{"formula": "MoPd6Zn", "sg": "P4/mmm", "xc": "HSE12", "DOS near EF (about ±0.4 eV) [states/eV per atom]": 0.235}
{"formula": "monoclinic In2PdSc", "sg": "C2/m, No. 12", "case": "lead substituting for indium (PbIn) (12-fold site), site fraction 1/16", "xc": "HISS", "DOS near EF (about ±0.4 eV) [states/eV per atom]": 0.433}
{"formula": "full-Heusler Co2MnGe", "case": "chromium substituting for germanium (CrGe), site fraction 1/8", "xc": "r2SCAN meta-GGA", "remark": "doubtful: it includes the strain energy of another functional's geometry", "substitutional energy [eV]": 1.47}
{"formula": "trigonal Ga2AlIn3Sb6", "sg": "P31m, No. 157", "xc": "DFT-LDA", "atomic volume [Å^3/atom]": 30.8}
{"formula": "Zn2NI", "sg": "Pnma", "case": "Br substituting for I, 1 in 8", "xc": "HSE06 hybrid DFT", "cell length a [Å]": 6.349, "unit-cell parameter b [Å]": 6.251, "cell length c [Å]": 8.009, "average nearest-neighbor distance at the doped site [Å]": 2.740, "relative change in volume per atom [%]": -0.943}
{"formula": "orthorhombic Mo3V2Ta3(0 1 0)", "sg": "Immm, No. 71", "case": "t_film = 9.0 Å", "xc": "r2SCAN meta-GGA", "electron work function [eV]": 4.75}
{"formula": "orthorhombic AlGa4P2As3", "sg": "Imm2, No. 44", "case": "neutral phosphorus antisite on the gallium site (PGa) (site 4 of 4), 50-atom supercell", "xc": "DFT (PBEsol)", "calculated maximum gap around the Fermi energy [eV]": 0.410, "calculated ε(lowest unoccupied) − ε(highest occupied) [eV]": 0.188}
{"formula": "hexagonal In3Pd2Ca3Ge", "sg": "P-62m, No. 189", "xc": "SevenNet-0 (machine-learned potential)", "ΔHf [eV atom⁻¹]": -0.60}
{"formula": "rhombohedral GaIr3Y2", "sg": "R-3m, No. 166", "case": "germanium substituting for gallium (GeGa), site fraction 1/4", "xc": "vdW-DF-cx", "DOS near EF (about ±0.4 eV) [states/eV per atom]": 0.622}
{"formula": "monoclinic Pb4SSe2Te", "sg": "P2/m, No. 10", "case": "antimony substituting for tellurium (SbTe), site fraction 1/4", "xc": "r2SCAN meta-GGA", "remark": "doubtful", "substitutional energy [eV]": 1.46}
{"formula": "tetragonal Ni3PtCo(1 1 0)", "sg": "I4mm, No. 107", "case": "t_film = 3.6 Å", "xc": "HSE06 hybrid DFT", "calculated VBM–CBM gap [eV]": 0.00}
{"formula": "monoclinic Bi5SbSe2Te7", "sg": "Cm, No. 8", "xc": "HSE06+D3", "cell length a [Å]": 22.35, "unit-cell parameter b [Å]": 4.297, "cell length c [Å]": 11.41, "D_calc [g/cm³]": 7.469, "average nearest-neighbour interatomic distance [Å]": 3.027, "angle β between the conventional lattice vectors a and c [degrees]": 115.9}